Simulation summary

HSE06+SOC predicts that silicon contacted by amorphous Ni0.50Si0.50 (sample 3) with C in place of Si at site 1 of plane 1 (4 neighboring Si atoms) has a dopant segregation energy referenced to the bulk of -0.13 eV and an electron Schottky barrier shift ΔφBn of -0.088 eV.